DFT results

compound; symmetry; case; functional; remark; result
trigonal RbCdInCl6; No. 149; (11-20)-oriented surface, thickness t = 13.3 Å; r2SCAN; -; "mean NN distance 2.579 Å; separation of the film's two opposite outermost atomic planes 12.70 Å; min. internuclear distance 2.358 Å"
Cr3Fe3GeAs2; P-62m; (10-10) surface, 20.4 Å film; PBEsol; -; "mean NN distance 2.344 Å; separation of the film's two opposite outermost atomic planes 19.18 Å; min. internuclear distance 2.255 Å"
V2W; -; (10-10)-oriented film, t_film ≈ 11 Å, surface ∥ parent {211}_cubic, outermost V → Nb; PBEsol; -; "mean NN distance 2.594 Å; thickness t measured between outermost atomic centres 9.991 Å; substituent–host nearest-neighbor distance in the film 2.650 Å"
rhombohedral La2PTe; No. 160; (11-20)-oriented surface, thickness t = 8.5 Å; r2SCAN; -; "mean NN distance 2.911 Å; separation of the film's two opposite outermost atomic planes 6.739 Å; min. internuclear distance 2.800 Å"
monoclinic ordered PbS0.25Te0.75; No. 12; (100)-oriented surface, thickness t = 21.8 Å; r2SCAN; -; "mean NN distance 3.002 Å; separation of the film's two opposite outermost atomic planes 22.11 Å; min. internuclear distance 2.739 Å"
tetragonal magnesium monosulfide; No. 136; (100)-oriented surface, thickness t = 10.2 Å; HSE06; -; "mean NN distance 2.350 Å; separation of the film's two opposite outermost atomic planes 6.906 Å; min. internuclear distance 2.312 Å"
Ta3MoN4; P2/m; (110) surface, 7.5 Å film; PBEsol; -; "mean NN distance 2.130 Å; separation of the film's two opposite outermost atomic planes 6.258 Å; min. internuclear distance 2.077 Å"
hexagonal RhPdAs; No. 189; (10-10)-oriented surface, thickness t = 5.6 Å; r2SCAN; -; "mean NN distance 2.426 Å; separation of the film's two opposite outermost atomic planes 4.088 Å; min. internuclear distance 2.356 Å"
monoclinic MgHgPb2S2Se2; No. 10; -; PBEsol; doubtful; mean NN distance 2.753 Å
orthorhombic WAlO4; No. 65; (010)-oriented surface, thickness t = 6.6 Å; r2SCAN; -; "mean NN distance 1.875 Å; separation of the film's two opposite outermost atomic planes 6.409 Å; min. internuclear distance 1.797 Å"
tetragonal LaMnSi; No. 129; (100)-oriented surface, thickness t = 10.0 Å; PBEsol; -; "mean NN distance 2.490 Å; separation of the film's two opposite outermost atomic planes 8.238 Å; min. internuclear distance 2.300 Å"
tetragonal ZrRhCuSi2; No. 119; (100)-oriented surface, thickness t = 5.6 Å; r2SCAN; -; "mean NN distance 2.425 Å; separation of the film's two opposite outermost atomic planes 4.157 Å; min. internuclear distance 2.287 Å"
orthorhombic Sc6Ru5Ge; No. 71; (001)-oriented surface, thickness t = 20.2 Å; r2SCAN; -; "mean NN distance 2.736 Å; separation of the film's two opposite outermost atomic planes 18.24 Å; min. internuclear distance 2.658 Å"
tetragonal Rb2N3I; No. 127; (100)-oriented surface, thickness t = 15.5 Å; HSE06; -; "mean NN distance 2.236 Å; separation of the film's two opposite outermost atomic planes 13.89 Å; min. internuclear distance 1.160 Å"
tetragonal Sc5Al3; No. 139; (100)-oriented surface, thickness t = 10.9 Å; r2SCAN; -; "mean NN distance 2.932 Å; separation of the film's two opposite outermost atomic planes 8.794 Å; min. internuclear distance 2.874 Å"
tetragonal NdScGe; No. 139; (001)-oriented surface, thickness t = 7.9 Å; PBEsol; -; "mean NN distance 2.953 Å; separation of the film's two opposite outermost atomic planes 5.473 Å; min. internuclear distance 2.878 Å"